Computed values

Compound, Space group, Method, Result
cubic NbCoIrAl, F4̄3m, r2SCAN, magnetization 0.40 T; spin polarization ratio at the Fermi level 90 %
tetragonal Mn₄CoRu₃, P4/mmm, r2SCAN, magnetization 1.52 T; spin polarization ratio at the Fermi level 69 %
Ag2TcF8, C2/m, r2SCAN+rVV10, magnetization 0.076 T; spin polarization ratio at the Fermi level 100 %
monoclinic Tl₃Mn₂ZrSe₆, C2/m, r2SCAN+rVV10, magnetization 0.36 T; spin polarization ratio at the Fermi level 88 %
triclinic Fe₃VSb₂(PO₄)₆, P1, r2SCAN+U, magnetization 0.074 T
monoclinic Sr₃Pa₂PuP₆, C2/m, r2SCAN+rVV10, magnetization 0.21 T; spin polarization ratio at the Fermi level 56 %
monoclinic Na₃Ag₃CuF₈, C2/m, r2SCAN, magnetization 0.055 T
orthorhombic Ni₂RhPt₃, Cmmm, r2SCAN, magnetization 0.58 T; spin polarization ratio at the Fermi level -47 %
tetragonal Ti₅WGa₄, P4/mmm, r2SCAN, magnetization 0.070 T; spin polarization ratio at the Fermi level -11 %
orthorhombic Y₃MnO₇, C222₁, r2SCAN+U, magnetization 0.34 T
rhombohedral VMnFe₄Si₂, R3̄m, r2SCAN, magnetization 0.54 T; spin polarization ratio at the Fermi level 100 %
rhombohedral Na₃Pu₃SbSe₈, R3̄m, r2SCAN+rVV10, magnetization 0.40 T; spin polarization ratio at the Fermi level 100 %